Computed values

K2AuCl4 (P4/mmm) by r²SCAN+rVV10 -> energy separation to the next valence band of the same spin 1.54 eV
triclinic C<sub>15</sub>H<sub>13</sub>KN<sub>2</sub>OS<sub>2</sub> (P-1) by r²SCAN+rVV10 -> elastic constant C<sub>24</sub> 0.8 GPa, elastic constant C<sub>25</sub> -2.0 GPa, elastic constant C<sub>26</sub> 2.4 GPa, elastic constant C<sub>34</sub> 1.1 GPa, elastic constant C<sub>35</sub> -1.5 GPa, elastic constant C<sub>36</sub> 1.1 GPa